DFT results

- Pt<sub>5</sub>Cu in Cmmm, orthorhombic: PET-OMat-S (machine-learned potential) incompressibility 226 GPa
- TiMo<sub>6</sub> (100) in Fmmm, orthorhombic, slab thickness = 4.7 Å: LDA calculated E<sub>g</sub> 0.0 eV
- D019 Fe<sub>3</sub>Ge (10-10) in P6<sub>3</sub>/mmc, hexagonal, slab thickness = 13.1 Å: MACE-MPA-0 (machine-learned potential) surface formation energy 1.4 J/m²
- Cr4Fe in C2/m: MEAM (force field) modulus of rigidity (Hill average) 102.5 GPa, polycrystalline Young's modulus (Hill) 260.7 GPa, ν<sub>VRH</sub> 0.271, longitudinal sound velocity v<sub>l</sub> (polycrystalline) 6.666 km/s, shear sound speed (polycrystalline) 3.733 km/s, θ<sub>D</sub> from the mean sound velocity 541.7 K
- 4Hb-tantalum disulphide in P6<sub>3</sub>/mmc, hexagonal, two-dimensional (2D) nanosheet, 1 monolayer: HSE06+D3(BJ) electronic DOS in a window of about ±0.2 eV centered on the Fermi energy 0.400 states/eV per atom
- TiMoSi in Pnma, orthorhombic, neutral N<sub>i</sub> defect, 24-atom host supercell: PBEsol electronic DOS in a window of about ±0.4 eV centered on the Fermi energy 0.558 states/eV per atom
- Mn<sub>4</sub>Cr<sub>3</sub>Ru in Pmmm, orthorhombic: PBEsol+DMFT maximum long-time d-shell magnetic moment in the paramagnetic phase 1.488 μB, largest instantaneous d-shell magnetic moment 2.387 μB, quasiparticle mass renormalization 1.994
- ordered YSc<sub>0.5</sub>In<sub>0.5</sub>N<sub>2</sub> in Pmm2, orthorhombic, P<sub>N</sub> defect (next to 3 In, 2 Sc and 1 Y), 1 of 16 replaced: DD-RSH-CAM calculated largest energy gap near the Fermi level 1.391 eV, calculated energy separation between the highest filled and lowest empty states 1.391 eV
- Sc<sub>2</sub>MnS<sub>4</sub> in C2/m, monoclinic, As<sub>S</sub> defect (4-fold site), 1 of 16 replaced: r2SCAN lattice constant a 13.53 Å, lattice constant b 3.688 Å, cell length c 6.413 Å, avg. dopant–NN distance (4 neighbors) 2.623 Å, per-atom volume change ΔV/V<sub>0</sub> -0.076 %
- Sn<sub>3</sub>Ge<sub>2</sub>C<sub>3</sub> in R3m, rhombohedral: PBEsol atomic volume 18 Å³/atom
- MgInBi (010) in Pnma, orthorhombic, slab thickness = 10.0 Å: HSE06 (remark: doubtful: it includes the strain energy of another functional's geometry) surface formation energy 0.4 J/m²
- trirutile Ta<sub>2</sub>VO<sub>6</sub>, Li<sub>V</sub> defect, 1 of 4 replaced: PBEsol (remark: not the ground state) total spin moment m<sub>s</sub> of the cell 8 μB, maximum atom-resolved spin moment 1.868 μB